Calculated properties

crystal  symmetry  system  method  remark  result  measured
As3Bi2Sb4Se3  P-1  -  r2SCAN  -  density of states within about 0.4 eV of the Fermi level 0.458 states/eV per atom; highest zone-centre vibration of the computed cell 159.8 cm⁻¹  -
double perovskite Ba2ScTaO6  Fm-3m  -  PBEsol  -  energy of formation -3.33 eV per atom  -
In2BiSbS6  Pmn21  +1.5% biaxial strain in the (100) plane, other dimensions held  HSE06  without LO-TO splitting  top optical phonon 343 cm⁻¹  -
Ga2S3  Imm2  biaxial ε∥ = -0.5%, (001) plane  evGW0@r²SCAN  -  calculated band gap 3.23 eV  unstrained Ga2S3 (Cc): band gap = 3.2 eV